Simulation summary

HfCo$_{3}$B (Pm$\bar{3}$m, #221); MS2; D(E) averaged from about 0.2 eV below to about 0.2 eV above E$_{F}$ 0.323 states/eV per atom
3C-silver, -2% strain applied along the [110] axis; TPSS; D(E) averaged from about 0.2 eV below to about 0.2 eV above E$_{F}$ 0.266 states/eV per atom; average Fermi velocity 14.15 10⁵ m/s; intraband plasma frequency ω$_{p}$ (isotropic average) 9.131 eV; ρ$_{0λ}$ averaged over transport directions 8.502 10⁻¹⁶ Ω m²; vs experiment: unstrained Ag (Fm-3m): plasma energy = 9.2 eV (Drude plasma energy)
Ru$_{2}$Pt (P$\bar{6}$m2, #187); HSE06 hybrid DFT; D(E) averaged from about 0.2 eV below to about 0.2 eV above E$_{F}$ 0.770 states/eV per atom
PtAg$_{3}$ (Pm$\bar{3}$m, #221), +1% strain applied along the [111] axis; DFT-LDA; D(E) averaged from about 0.2 eV below to about 0.2 eV above E$_{F}$ 0.334 states/eV per atom; average Fermi velocity 8.493 10⁵ m/s
MgNiCuZn (F-43m); HSE06 hybrid DFT; D(E) averaged from about 0.2 eV below to about 0.2 eV above E$_{F}$ 0.317 states/eV per atom; average Fermi velocity 10.50 10⁵ m/s; G$_{H}$ 35.55 GPa; E$_{VRH}$ 95.51 GPa; elastic stiffness c11 115.2 GPa; elastic stiffness c12 94.80 GPa
W$_{2}$IrNi (P4/mmm, #123); DFT-LDA; D(E) averaged from about 0.2 eV below to about 0.2 eV above E$_{F}$ 0.821 states/eV per atom; average Fermi velocity 4.199 10⁵ m/s
Ti$_{2}$S (P6$_{3}$/mmc, #194); HSE12; D(E) averaged from about 0.2 eV below to about 0.2 eV above E$_{F}$ 0.315 states/eV per atom
NdNiSi$_{3}$ (I4mm, #107); r2SCAN meta-GGA; D(E) averaged from about 0.2 eV below to about 0.2 eV above E$_{F}$ 0.994 states/eV per atom; spin polarisation in the vicinity of the Fermi level 75.06 %; max. atomic spin moment m$_{s}$ 3.240 μB
TiVGe (I4/mmm, #139), under uniaxial strain of +1% in the [100] direction, other dimensions fixed; OFR2; D(E) averaged from about 0.2 eV below to about 0.2 eV above E$_{F}$ 0.562 states/eV per atom
ZrTiNi2Ge4 (P4mm), at 5 GPa; r2SCAN meta-GGA; D(E) averaged from about 0.2 eV below to about 0.2 eV above E$_{F}$ 0.646 states/eV per atom
Ni$_{2}$PdS$_{4}$ (Cmmm, #65), pressurized to 3 GPa; optB88-vdW; D(E) averaged from about 0.2 eV below to about 0.2 eV above E$_{F}$ 0.556 states/eV per atom
NbRh$_{4}$Al$_{5}$ (P4/mmm, #123), using the NbNi$_{4}$Al$_{5}$ cell parameters; HSE06 hybrid DFT; D(E) averaged from about 0.2 eV below to about 0.2 eV above E$_{F}$ 0.216 states/eV per atom